First-principles data

At the r²SCAN level, CSTiZr (P3̄m1, trigonal) shows a mean Bader basin volume (Zr) of 12.3 Å³, a mean Bader basin volume (Ti) of 9.1 Å³, a mean Bader basin volume (C) of 14.3 Å³ and a mean Bader basin volume (S) of 20.3 Å³.
According to r2SCAN+rVV10, BaCu₂Sb₃ (I4/mmm, tetragonal) has a mean Bader basin volume (Ba) of 25.6 Å³, a mean Bader basin volume (Cu) of 16.4 Å³ and a mean Bader basin volume (Sb) of 29.8 Å³.
According to r2SCAN+rVV10, bismuth selenide (C2/m, monoclinic) has a mean Bader basin volume (Bi) of 24.6 Å³ and a mean Bader basin volume (Se) of 33.2 Å³.
At the r2SCAN+rVV10 level, Ag₂Br₄CuRb (Pmn2₁, orthorhombic) shows a mean Bader basin volume (Rb) of 27.4 Å³, a mean Bader basin volume (Ag) of 24.0 Å³, a mean Bader basin volume (Cu) of 15.3 Å³ and a mean Bader basin volume (Br) of 33.3 Å³.
According to r2SCAN+rVV10, Ac₂AgRbS₄ (Cmcm, orthorhombic) has a mean Bader basin volume (Rb) of 28.6 Å³, a mean Bader basin volume (Ag) of 21.3 Å³, a mean Bader basin volume (Ac) of 24.8 Å³ and a mean Bader basin volume (S) of 33.8 Å³.
According to r2SCAN+rVV10, Cl₂CsISn (P2₁/m, monoclinic) has a mean Bader basin volume (Cs) of 38.0 Å³, a mean Bader basin volume (Sn) of 27.4 Å³, a mean Bader basin volume (I) of 50.3 Å³ and a mean Bader basin volume (Cl) of 34.5 Å³.
At the r2SCAN+rVV10 level, BaBr₆CdRb₂ (P2₁/c, monoclinic) shows a mean Bader basin volume (Rb) of 29.3 Å³, a mean Bader basin volume (Ba) of 27.8 Å³, a mean Bader basin volume (Cd) of 17.0 Å³ and a mean Bader basin volume (Br) of 42.7 Å³.
According to r2SCAN+rVV10, Eu₃In₂P₄ (Pnnm, orthorhombic) has a mean Bader basin volume (Eu) of 20.3 Å³, a mean Bader basin volume (In) of 20.7 Å³ and a mean Bader basin volume (P) of 30.2 Å³.
At the r²SCAN level, FeNiScSi₂ (I4̄m2, tetragonal) shows a mean Bader basin volume (Sc) of 11.0 Å³, a mean Bader basin volume (Fe) of 13.5 Å³, a mean Bader basin volume (Ni) of 13.9 Å³ and a mean Bader basin volume (Si) of 15.6 Å³.
According to r2SCAN+rVV10, C₁₂H₁₆ClN₅O₂S (P1̄, triclinic) has a mean Bader basin volume (C) of 9.4 Å³, a mean Bader basin volume (H) of 5.6 Å³, a mean Bader basin volume (O) of 17.2 Å³, a mean Bader basin volume (N) of 13.8 Å³, a mean Bader basin volume (S) of 16.9 Å³ and a mean Bader basin volume (Cl) of 34.1 Å³.
At the r²SCAN level, CeO₈Sc₂W (Cmmm, orthorhombic) shows a mean Bader basin volume (Ce) of 15.7 Å³, a mean Bader basin volume (Sc) of 8.6 Å³, a mean Bader basin volume (W) of 8.6 Å³ and a mean Bader basin volume (O) of 13.8 Å³.
According to r2SCAN+rVV10, C26H22O10 (P-1) has a mean Bader basin volume (C) of 9.6 Å³, a mean Bader basin volume (H) of 5.4 Å³ and a mean Bader basin volume (O) of 17.0 Å³.
At the r²SCAN level, Na₃O₆RuTl₂ (C2/m, monoclinic) shows a mean Bader basin volume (Na) of 8.2 Å³, a mean Bader basin volume (Tl) of 18.4 Å³, a mean Bader basin volume (Ru) of 10.9 Å³ and a mean Bader basin volume (O) of 14.0 Å³.
According to r²SCAN, AgPtSr₂Zn₆ (C2/m, monoclinic) has a mean Bader basin volume (Sr) of 20.9 Å³, a mean Bader basin volume (Pt) of 29.8 Å³, a mean Bader basin volume (Ag) of 26.8 Å³ and a mean Bader basin volume (Zn) of 19.1 Å³.
According to r²SCAN, BaS₈Ti₄ (R3̄m, rhombohedral) has a mean Bader basin volume (Ba) of 29.4 Å³, a mean Bader basin volume (Ti) of 9.0 Å³ and a mean Bader basin volume (S) of 28.0 Å³.
According to r²SCAN, Ag₄Au₃ (Immm, orthorhombic) has a mean Bader basin volume (Ag) of 16.0 Å³ and a mean Bader basin volume (Au) of 19.2 Å³.
According to r²SCAN, IrLa₂Mg₄Ni (Amm2, orthorhombic) has a mean Bader basin volume (La) of 26.3 Å³, a mean Bader basin volume (Mg) of 12.1 Å³, a mean Bader basin volume (Ni) of 36.6 Å³ and a mean Bader basin volume (Ir) of 43.5 Å³.
At the r²SCAN level, GaZnZr (Pnma, orthorhombic) shows a mean Bader basin volume (Zr) of 15.7 Å³, a mean Bader basin volume (Zn) of 16.3 Å³ and a mean Bader basin volume (Ga) of 19.1 Å³.
At the r²SCAN level, bismuth oxyfluoride (R3̄m, rhombohedral) shows a mean Bader basin volume (Bi) of 17.8 Å³, a mean Bader basin volume (O) of 13.9 Å³ and a mean Bader basin volume (F) of 14.4 Å³.
At the r2SCAN+rVV10 level, AsCl₆HRb₂ (Cm, monoclinic) shows a mean Bader basin volume (Rb) of 28.0 Å³, a mean Bader basin volume (As) of 14.5 Å³, a mean Bader basin volume (H) of 2.6 Å³ and a mean Bader basin volume (Cl) of 31.3 Å³.
According to r²SCAN, BiHfNbO6 (P42nm) has a mean Bader basin volume (Bi) of 17.2 Å³, a mean Bader basin volume (Hf) of 10.3 Å³, a mean Bader basin volume (Nb) of 9.2 Å³ and a mean Bader basin volume (O) of 14.1 Å³.
At the r²SCAN level, PdPt₂Sr₄ (Cm, monoclinic) shows a mean Bader basin volume (Sr) of 23.4 Å³, a mean Bader basin volume (Pd) of 40.1 Å³ and a mean Bader basin volume (Pt) of 39.4 Å³.
At the r²SCAN level, Cd₂O₆SbTm (R3, rhombohedral) shows a mean Bader basin volume (Tm) of 12.0 Å³, a mean Bader basin volume (Cd) of 14.9 Å³, a mean Bader basin volume (Sb) of 8.9 Å³ and a mean Bader basin volume (O) of 13.0 Å³.
At the r²SCAN level, Nb2CuZn (P4/mmm) shows a mean Bader basin volume (Nb) of 15.6 Å³, a mean Bader basin volume (Cu) of 15.1 Å³ and a mean Bader basin volume (Zn) of 15.0 Å³.
According to r²SCAN, F₉Ga₂In₃ (R3̄c, rhombohedral) has a mean Bader basin volume (In) of 28.3 Å³, a mean Bader basin volume (Ga) of 6.7 Å³ and a mean Bader basin volume (F) of 14.7 Å³.
At the r²SCAN level, Al₅PdRhSr (Imm2, orthorhombic) shows a mean Bader basin volume (Sr) of 19.1 Å³, a mean Bader basin volume (Rh) of 36.4 Å³, a mean Bader basin volume (Pd) of 34.3 Å³ and a mean Bader basin volume (Al) of 12.1 Å³.
According to r2SCAN+U, CaF₆Ni₂ (P3̄1m, trigonal) has a mean Bader basin volume (Ca) of 12.0 Å³, a mean Bader basin volume (Ni) of 8.7 Å³ and a mean Bader basin volume (F) of 14.1 Å³.
At the r2SCAN+rVV10 level, KLiUSe3 (Cmcm) shows a mean Bader basin volume (K) of 21.8 Å³, a mean Bader basin volume (Li) of 3.5 Å³, a mean Bader basin volume (U) of 20.9 Å³ and a mean Bader basin volume (Se) of 38.2 Å³.
At the r2SCAN+rVV10 level, CuGaHg₂Te₄ (I4̄2m, tetragonal) shows a mean Bader basin volume (Cu) of 17.4 Å³, a mean Bader basin volume (Hg) of 29.1 Å³, a mean Bader basin volume (Ga) of 18.7 Å³ and a mean Bader basin volume (Te) of 37.7 Å³.
According to r²SCAN, Ir₅TiV₄ (Pmma, orthorhombic) has a mean Bader basin volume (Ti) of 8.9 Å³, a mean Bader basin volume (V) of 9.1 Å³ and a mean Bader basin volume (Ir) of 18.8 Å³.
At the r²SCAN level, Au₄BiSbSn₂ (I4/mmm, tetragonal) shows a mean Bader basin volume (Au) of 25.2 Å³, a mean Bader basin volume (Sn) of 21.2 Å³, a mean Bader basin volume (Bi) of 23.7 Å³ and a mean Bader basin volume (Sb) of 22.8 Å³.
According to r2SCAN+rVV10, RbS₂SeSn (P1̄, triclinic) has a mean Bader basin volume (Rb) of 29.2 Å³, a mean Bader basin volume (Sn) of 17.4 Å³, a mean Bader basin volume (Se) of 38.0 Å³ and a mean Bader basin volume (S) of 30.5 Å³.